Q: What does r²SCAN+rVV10 give for P on the As site (P_As) (next to 1 Ga and 3 In) in In₅GaN₄As₂ (P1) (1 out of 4)?
A: The average DOS within approximately ±0.4 eV of the Fermi level is 0.057 states/eV per atom.